compound, symmetry, system, method, remark, ²⁰⁹Bi isotropic hyperfine coupling constant A_iso [MHz], anisotropic ²⁰⁹Bi hyperfine constant b (A∥ = a + 2b) [MHz]
monoclinic hafnium dioxide, P2_1/c, "bismuth substitutional on hafnium (Bi(Hf)), charge 0, spin 1/2, about C1 symmetry, nucleus: Bi with 7 O at 2.12 to 2.41 Å, part of the defect and with the most spin", HSE06, this charge is never the stable one; the isotropic part lacks core polarization, 30217, 26.7
monoclinic ZrO2, P21/c, "Bi on Zr's site, charge 0, spin 1/2, about C1 symmetry, nucleus: Bi with 7 O at 2.13 to 2.43 Å, part of the defect and with the most spin", r²SCAN on HSE06 geometries, this charge is never the stable one; the isotropic part lacks core polarization, 28380, 22.9
diamond cubic elemental silicon, Fd-3m, "tellurium–bismuth defect pair (Te(Si)–Bi(Si)), charge 0, spin 1/2, about C3v symmetry, nucleus: Bi with 3 Si at 2.62 to 2.63 Å and 1 Te at 3.21 Å, part of the defect, 3.99 Å from the atom with the most spin", r²SCAN on HSE06 geometries, "probably depends on the cell's size; rough, as it's sensitive to the k-mesh; the isotropic part lacks core polarization", -37.5, 3.07